DFT results

Sr2(SeO4)F2 (space group C2/c) was studied in hybrid DFT (HSE06), where its calculated least direct gap equals 6.48 eV and its calculated band gap with spin-orbit coupling equals 6.17 eV.